First-principles data

clean copper (111) surface, reaction HexSH → SH* + C6H13* (HexSH = hexanethiol), 0.88 nm² supercell
functional: r2SCAN+rVV10
remark: crowded by its periodic images
net Bader charge of the reacting Cu atom at the TS: 0.11 e
net Bader charge of the reacting C atom at the TS: -0.05 e
net Bader charge of the reacting S atom at the TS: -0.32 e

Cu2O(100) with 5.6 bridging OH/nm² (model of native copper oxide), reaction butanal → butanal* (bound by its C and its O), 1.43 nm² supercell
functional: r2SCAN+rVV10
net Bader charge of the reacting Cu atom at the TS: 0.55 e
net Bader charge of the reacting C atom at the TS: 1.04 e